Q: What does r2SCAN with half a core hole give for an O atom (neighbours Ga at 1.82 Å (which has 4 O), Ga at 1.82 Å (4 O), Zn at 1.93 Å (4 O)) in amorphous Ga-Zn oxide (Ga:Zn = 1:2) (defect-free, quenched sample 6, 1 eV broadening, energy scale calibrated to ZnO's measured peak) (remark: not checked against measurements; a learned potential made the glass)?
A: The O K-edge absorption cross section at the 1st of 3 peaks is 1.11 Mb, the oxygen K-edge photoabsorption cross section at peak 2 of 3 is 1.13 Mb and the oxygen K-edge X-ray absorption cross section at peak 3 of 3 is 0.65 Mb.